First-principles data

formula & symmetry & case & functional & remark & result \\
\hline
VGeH & P-6m2 & - & GGA-PBEsol & - & lattice constant a 3.194 Å; lattice constant c 3.482 Å; density 6.727 g/cm³; mean distance to the nearest neighbour 2.075 Å; mean distance from Ge to its 12 nearest neighbours 2.536 Å \\
WMo2S4Se2 & P3m1 & neutral Mo vacancy (next to 6 S), 36-atom cell & rev-vdW-DF2 & - & mean outward shift of the defect site's first shell of neighbours 0.009 Å; largest shift of a host atom 0.055 Å \\
trigonal Co2NiSi6 & P-3m1, No. 164 & - & GGA-PBE & - & density of states within about 0.4 eV of the Fermi level 0.246 states/eV per atom \\
ilmenite-type MgGeO3 & R-3 & neutral H interstitial, 40-atom cell, from the pure elements & PW91 & doubtful: it includes the strain energy of another functional's geometry & defect formation energy 2.51 eV \\